DFT-r2SCAN run on pyrite-type FeSe₂ finished: occupation n_3d per Fe atom = 6.9, centre of gravity of the occupied Fe 3d states with respect to the top of the valence band = -0.84 eV, occupation n_4p per Se atom = 4.3, centre of gravity of the occupied Se 4p states with respect to the top of the valence band = -3.91 eV